Calculated properties

| crystal | space group | system | functional | result |
|---|---|---|---|---|
| ZnScGaO4 | R3m | neutral O vacancy, O-rich | r2SCAN meta-GGA | energy of formation 4.46 eV |
| Mn2Fe3Ga3 | Pmmm | - | r2SCAN meta-GGA | modulus of rigidity 58 GPa; Young's modulus (Y) 148 GPa |
| olivine-type Mg2SiSe4 | - | - | HSE06 hybrid DFT | calculated minimum direct energy gap 3.06 eV; calculated Eg (with SOC) 3.05 eV |
| DyNiGe2 | No. 63 | - | r2SCAN meta-GGA | modulus of rigidity 46 GPa; Young's modulus (Y) 122 GPa |